Computed values

Calculations on Ti3Pt2PdZn2Al (Amm2) with PBEsol+DMFT yield a calculated band gap of 0.00 eV. With HISS+SOC, we obtain for Au2 Ge1 S4 Si1 (Fmm2) (lattice fixed to that of Ag2GeSiS4) a calculated band gap of 2.20 eV.